Computed values

Within DFT (r2SCAN), the (100) surface plane of La6BO6N3 (Cmcm) (outermost layer La6BO6N3, subsurface La6BO6N3) is found to have a computed forbidden gap width at the crystal surface of 0.78 eV.